Computed values

thermal atomic layer deposition of iridium from [Ir(C2H4)2(acac)] and H2 on the Ir(211) surface, doses: 10 Pa for 2 s then 100 Pa for 10 s, with 5 s purges, acac: acetylacetonate by a mean-field microkinetic model on optB88-vdW//rev-vdW-DF2 (worse than guessing on published processes) (remark: this model missed its lab check; every site acts as a step edge in the model; the model has no sink for the precursor's carbon, so any that stays limits growth; self-limited growth) → net Ir growth per cycle (200 °C) 3.1 atoms/nm², net Ir growth per cycle (300 °C) 2.1 atoms/nm², net Ir growth per cycle (400 °C) 1.9 atoms/nm²